{"formula": "regular O atom near the interface of amorphous Al2O3 on β-Ga2O3(-201)", "case": "3.4 Å into the amorphous Al2O3 from interface 1, total charge +1, reaction: O-H → H on another O, sought towards the channel's middle", "xc": "DFT-r2SCAN", "remark": "one path at one site in one model; the reactants have a lower arrangement; not checked against measurements", "E_a (forward) [eV]": 0.23, "reaction energy ΔE_r (E_FS − E_IS) [eV]": 0.18}
{"formula": "an O vacancy near the interface of SiO2 on Si(001) (model 2)", "case": "1.4 Å into the Si from interface 1, total charge 0, reaction: Si-Si + H2O → Si-OH + H-Si", "xc": "DFT-HSE06", "remark": "one path at one site in one model; may include a change elsewhere in the stack; not checked against measurements", "E_a (forward) [eV]": 1.35, "E_TS − E_FS [eV]": 1.30, "reaction energy ΔE_r (E_FS − E_IS) [eV]": 0.05}